First-principles data

| Crystal | Space group | Case | Method | Result | experiment |
|---|---|---|---|---|---|
| LaLuO6Y2 | P3m1 | (0001)-plane biaxial strain: -1.5%, cell clamped out of plane | r²SCAN | minimum optical phonon frequency ω_min at the Γ point (imaginary modes negative) 71.71 cm-1; average high-frequency dielectric constant 4.274; long-wavelength refractive index n_∞ averaged over polarisation directions 2.067; double refraction (n_e − n_o) -0.047 | - |
| Ag2PbS3SeSi | P1 | - | PET-OMAD-S (machine-learned potential) | minimum optical phonon frequency ω_min at the Γ point (imaginary modes negative) 25.76 cm-1 | - |
| ZrSn3S8 | R-3m | - | PET-MAD-S 1.6 (machine-learned potential) | minimum optical phonon frequency ω_min at the Γ point (imaginary modes negative) 56.23 cm-1; orientation-averaged phonon thermal conductivity at 300 K 5.082 W/mK; κ_L perpendicular to c at 300 K 4.571 W/mK; c-axis lattice thermal conductivity at 300 K 6.104 W/mK; κ_l,avg (300 K, no isotope scattering) 5.148 W/mK | - |
| B2BaIrRh | I-4m2 | - | PET-OMat-S (machine-learned potential) | minimum optical phonon frequency ω_min at the Γ point (imaginary modes negative) 70.79 cm-1 | - |
| ordered Ba0.5Ca0.5S | R-3m | - | GGA-PBEsol | minimum optical phonon frequency ω_min at the Γ point (imaginary modes negative) 107.0 cm-1 | - |
| BaCrF6 | R-3m | at 12 GPa | CHGNet 0.3.0 (machine-learned potential) | minimum optical phonon frequency ω_min at the Γ point (imaginary modes negative) -78.97 cm-1 | - |
| CSbV2 | P63/mmc | - | r²SCAN | minimum optical phonon frequency ω_min at the Γ point (imaginary modes negative) 67.18 cm-1 | - |
| Cl6SnZr | R-3 | - | HSE | minimum optical phonon frequency ω_min at the Γ point (imaginary modes negative) 27.55 cm-1 | - |
| HfSe2 | I-42d | - | r²SCAN | minimum optical phonon frequency ω_min at the Γ point (imaginary modes negative) 50.86 cm-1; average high-frequency dielectric constant 5.224; long-wavelength refractive index n_∞ averaged over polarisation directions 2.286; double refraction (n_e − n_o) 0.102 | HfSe2 (CdI2 type, P-3m1): electronic permittivity = 8.05 (in the basal plane, 298 K, infrared reflectance); HfSe2 (P-3m1): refractive index = 2.84 (at 589 nm, only one index listed) |
| CaInN | P4/nmm | lattice fixed to that of SrInN | HSE | minimum optical phonon frequency ω_min at the Γ point (imaginary modes negative) 76.48 cm-1 | - |
| MnNiTaTi | F-43m | (001) in-plane biaxial strain of -0.5% | GGA-PBEsol | minimum optical phonon frequency ω_min at the Γ point (imaginary modes negative) 173.2 cm-1 | - |
| GeNiPd | P4/nmm | +1.5% uniaxial deformation along [110] | HSE | minimum optical phonon frequency ω_min at the Γ point (imaginary modes negative) 101.4 cm-1 | - |
| CuF3 | P6322 | - | PBEsol+D3(BJ) | minimum optical phonon frequency ω_min at the Γ point (imaginary modes negative) 162.9 cm-1 | - |
| O3RbTa | R-3 | - | GGA-PBEsol | minimum optical phonon frequency ω_min at the Γ point (imaginary modes negative) 81.30 cm-1; average high-frequency dielectric constant 3.614; long-wavelength refractive index n_∞ averaged over polarisation directions 1.901; double refraction (n_e − n_o) -0.233 | - |
| SrCdCu4O6 | Pmm2 | - | r²SCAN | minimum optical phonon frequency ω_min at the Γ point (imaginary modes negative) 54.07 cm-1 | - |
| T′-phase CuLa2O4 | - | (110) in-plane biaxial strain of +2% | HSE | minimum optical phonon frequency ω_min at the Γ point (imaginary modes negative) 105.8 cm-1 | - |